Calculated properties

GaBe2LiO4 (I-42m) / r2SCAN / energy of formation -2.5 eV/atom